CaAl2Si2 (P6_3/mmc, No. 194), neutral vacancy on the silicon sublattice (VSi), calculated in a cell of 30 atoms by DFT-r2SCAN => average DOS within approximately ±0.4 eV of the Fermi level 0.222 states/eV per atom
Sn3Si5Ge8 (I-4, No. 82), boron substitutional on silicon (BSi) (site 2 of 3), substituted fraction x = 1/10 by DFT-r2SCAN => substitutional energy 1.08 eV
(110) TiVCoAl surface (F-43m, No. 216), t_film = 6.3 Å by DFT-PBEsol => workfunction 4.54 eV
K3Ni2F7 (I4/mmm, No. 139), neutral vacancy on the fluorine sublattice (VF) (site 2 of 3), calculated in a cell of 24 atoms by r²SCAN+rVV10 (remark: not the ground state) => total spin moment per cell 7 μB, highest spin moment of any atom 1.770 μB